Relaxed structures from a DFT study of the reaction HCN* → CH* + N* on Si-terminated TaSi2(10-12) precovered with 7.9 Si per nm²

They can include metastable forms and reference structures, such as a clean host or a free molecule. Learned potentials proposed many of the starting structures, and made any amorphous part.

A slab (Si72Ta27), relaxed in rev-vdW-DF2 with the first 45 atoms held:
99
Lattice="14.3049 0 0 -4.6427 10.6756 0 0 0 25" pbc="T T F"
Si 10.787 1.638 6
Si 6.519 2.264 6.038
Si -0.298 5.197 6
Si 9.74 5.822 6.038
Si 2.923 8.755 6
Si -1.344 9.381 6.038
Si 13.721 0.529 6.488
Si 2.636 4.087 6.488
Si 5.857 7.646 6.488
Ta 8.317 0.564 6.88
Si 4.068 1.101 6.86
Ta 11.538 4.123 6.88
Si 7.289 4.66 6.86
Ta 0.454 7.681 6.88
Si 10.509 8.218 6.86
Ta 0.257 3.004 7.31
Ta 3.478 6.563 7.31
Ta 6.698 10.121 7.31
Ta 1.67 0.107 7.74
Ta 4.891 3.665 7.74
Ta 8.112 7.224 7.74
Si 9.069 3.049 7.759
Si -2.015 6.607 7.759
Si 1.205 10.166 7.759
Si 12.182 1.921 8.132
Si 1.098 5.48 8.132
Si 4.319 9.038 8.132
Si 6.761 2.045 8.581
Si 2.493 2.671 8.62
Si 9.981 5.604 8.581
Si 5.714 6.229 8.62
Si -1.103 9.162 8.581
Si 8.935 9.788 8.62
Si 9.695 0.936 9.069
Si -1.389 4.494 9.069
Si 1.831 8.053 9.069
Si 0.042 1.508 9.442
Si 3.263 5.067 9.442
Si 6.483 8.625 9.442
Ta 4.291 0.971 9.461
Ta 7.512 4.53 9.461
Ta 10.733 8.088 9.461
Ta 10.536 3.411 9.891
Ta -0.548 6.97 9.891
Ta 2.672 10.528 9.891
Ta 11.946 0.504 10.325
Si 5.057 3.451 10.307
Ta 0.862 4.062 10.326
Si 8.278 7.01 10.305
Ta 4.082 7.621 10.325
Si -2.806 10.568 10.305
Si 8.159 2.299 10.705
Si 11.381 5.857 10.705
Si 0.297 9.416 10.705
Si 2.765 2.492 11.166
Si 12.768 3.042 11.191
Si 5.984 6.049 11.164
Si 1.683 6.6 11.191
Si 9.205 9.609 11.162
Si 4.904 10.157 11.19
Si 5.659 1.315 11.662
Si 8.881 4.874 11.658
Si -2.203 8.431 11.658
Ta 0.342 1.431 12.04
Ta 3.561 4.989 12.041
Ta 6.785 8.549 12.042
Si 10.323 1.957 12.157
Si -0.76 5.516 12.159
Si 2.459 9.074 12.159
Ta 3.266 0.268 12.43
Ta 6.488 3.828 12.434
Ta 9.709 7.386 12.433
Ta 7.876 0.91 12.862
Ta 11.096 4.47 12.862
Ta 0.01 8.03 12.864
Si 12.015 0.364 12.967
Si 0.932 3.92 12.969
Si 4.15 7.478 12.97
Si 4.222 2.715 13.272
Si 7.441 6.276 13.263
Si -3.642 9.832 13.264
Si 12.998 2.943 13.721
Si 8.818 3.273 13.699
Si 1.912 6.501 13.723
Si -2.273 6.827 13.702
Si 5.133 10.053 13.72
Si 0.946 10.388 13.706
Si 1.838 1.798 14.276
Si 5.059 5.355 14.281
Si 8.288 8.923 14.283
Si 13.729 0.792 14.698
Si 2.644 4.353 14.701
Si 9.859 5.833 14.747
Si 5.867 7.906 14.699
Si -1.238 9.395 14.742
Si 6.69 2.288 14.761
Si 3.959 1.024 15.193
Si 7.196 4.6 15.195
Si 10.412 8.135 15.195
